{"formula": "gaseous Mo(NtBu)2(NH2)", "case": "name: amidobis(tert-butylimido)molybdenum", "xc": "ωB97X-D3(BJ)", "Mo partial atomic charge (Hirshfeld) [e]": 0.64, "Hirshfeld charge on each tert-butylimido ligand [e]": -0.24, "Hirshfeld fragment charge of the amide (NH2) ligand [e]": -0.15, "net Hirshfeld spin population at the Mo site": 0.99, "Hirshfeld spin population on each tert-butylimido ligand": 0.00, "Hirshfeld spin population ρ_s(amido)": 0.01}
{"formula": "gaseous SnF4(NH3)", "xc": "PBE0-D3(BJ)", "electric dipole moment [D]": 6.66, "energy of the highest occupied molecular orbital [eV]": -10.73, "computed HOMO–LUMO gap [eV]": 8.61, "zero-point vibrational energy [kJ mol⁻¹]": 123.9, "standard molar entropy at 298 K [J/(mol K)]": 383, "harmonic wavenumber of the strongest infrared band [1/cm]": 665}
{"formula": "rupture of the Si–O bond of Si(OSiH3)(OH)2-OSiH3 (a molecular model of SiO2) on attack by acetic acid in water", "case": "plus 3 explicit H2O, etchant conc. 1 M, proceeding associatively", "xc": "ωB97M-V/C-PCM//B3LYP-D4", "remark": "this method missed its lab check; in ωB97M-V/SMD it lies below a neighboring minimum, so is no barrier from that side", "TS2 free energy referenced to the free reactants (H-transfer step, T = 25 °C) [kJ mol⁻¹]": 77.1}
{"formula": "gas-phase reaction SiMe3(NEt2) + H2O → SiMe2(NEt2)(OH) + CH4", "xc": "ωB97M(2)//PBE0-D3(BJ)", "remark": "not checked against measurements; the barrier from the reactants' complex may be much higher", "single-step enthalpy barrier at 298 K from separated reactants [kJ mol⁻¹]": 188.8}